Calculated properties

Compound  Space group  System  Functional  Result
Rb₂AgAuCl₄  Fmmm  -  r2SCAN+rVV10  mass per unit volume 4.48 g/cc; signed distance to the hull of all other phases (positive above) 46 meV/atom; cohesive energy (E_coh) 3.12 eV/atom
Tl(PF₆)Kr₂  Fm3̄m  -  r²SCAN  mass per unit volume 4.36 g/cc; signed distance to the hull of all other phases (positive above) 37 meV/atom; cohesive energy (E_coh) 3.21 eV/atom
CsMoBr₃  C2/c  -  r2SCAN+U+rVV10  mass per unit volume 4.58 g/cc; signed distance to the hull of all other phases (positive above) 108 meV/atom
NaBi(BO₃)₂  R3̄  -  r²SCAN  mass per unit volume 5.08 g/cc; signed distance to the hull of all other phases (positive above) 28 meV/atom; cohesive energy (E_coh) 5.23 eV/atom
Fe₃GaAs  P6̄m2  -  GGA-PBE  mass per unit volume 7.51 g/cc; signed distance to the hull of all other phases (positive above) 77 meV/atom; cohesive energy (E_coh) 4.16 eV/atom; N(EF) 0.65 per eV per atom
FeNiRh₃Sn  I4/mmm  -  r²SCAN  mass per unit volume 10.62 g/cc; signed distance to the hull of all other phases (positive above) 16 meV/atom; cohesive energy (E_coh) 5.07 eV/atom; N(EF) 0.93 per eV per atom
Sr₂InPaO₆  I4/m  -  GGA-PBE  mass per unit volume 6.65 g/cc; cohesive energy (E_coh) 5.95 eV/atom
LaIrB  P4/nmm  no spin  GGA-PBE  mass per unit volume 9.29 g/cc; cohesive energy (E_coh) 6.47 eV/atom; N(EF) 0.80 per eV per atom
Fe₃F₈  C2/m  -  r2SCAN+U  mass per unit volume 3.79 g/cc; signed distance to the hull of all other phases (positive above) 79 meV/atom
Pd₂HgIn  Fm3̄m  -  r²SCAN  mass per unit volume 12.59 g/cc; cohesive energy (E_coh) 3.16 eV/atom; N(EF) 0.35 per eV per atom
Ti₇B₁₀C₂  R3̄m  -  r²SCAN  mass per unit volume 4.61 g/cc; cohesive energy (E_coh) 6.87 eV/atom; N(EF) 0.142 per eV per atom
Cs2NaAl3F12  R-3m  -  GGA-PBE  mass per unit volume 3.61 g/cc; signed distance to the hull of all other phases (positive above) -23 meV/atom; cohesive energy (E_coh) 4.84 eV/atom
KMnBO₃  P2₁3  -  r2SCAN+U  mass per unit volume 2.93 g/cc; signed distance to the hull of all other phases (positive above) 9 meV/atom
FrAtBr  I4/mmm  -  r²SCAN  mass per unit volume 5.23 g/cc; signed distance to the hull of all other phases (positive above) 3 meV/atom
K2TlCl3  Cmmm  -  r2SCAN+rVV10  mass per unit volume 4.06 g/cc; signed distance to the hull of all other phases (positive above) 22 meV/atom; cohesive energy (E_coh) 3.26 eV/atom
Ce₂Co₅P₃  P4̄m2  -  r²SCAN  mass per unit volume 7.77 g/cc; cohesive energy (E_coh) 5.01 eV/atom; N(EF) 0.307 per eV per atom